Calculated properties

crystal  space group  case  theory  formation energy [eV per atom]  experiment
orthorhombic As2PtRb2  Cmcm  -  r2SCAN+rVV10  -0.41  -
trigonal Fe2Os  P-3m1  -  r2SCAN  0.09  -
monoclinic F6FeLiMn  P2_1  -  r2SCAN+U  -2.85  -
tetragonal BrCs2F5Ge  I4mm  -  r2SCAN+rVV10  -2.74  -
rhombohedral B2Co3W  R-3m  -  r2SCAN  -0.17  -
Na6MnCl8  Fm-3m  -  PBE  -1.71  -
orthorhombic ordered Au3I0.5Br1.5  Cmcm  -  r2SCAN  -0.08  -
cubic Ni5Y  F-43m  no spin  PBE  -0.20  Ni5Y (P6/mmm): formation enthalpy = -204 kJ/mol (298 K, aluminium solution calorimetry)